PBEsol ΔSCF on r2SCAN+rVV10 geometries predicts that a surface Hf atom (bonded to 6 O, and to N of the adsorbate; 0.8 Å below the adsorbate-free surface's top heavy atom; one of 2 alike) beside intact adsorbed Ta(NMe2)5 on bare monoclinic HfO2(-111) (coverage 0.76 per nm²) (remark: its lab check passed, but had no case like this; partly dissociated, with a bond stretched by over 18%; less sure for a transition metal in a compound) has a ΔBE(Hf 4f7/2) vs. the substrate peak of -0.12 eV.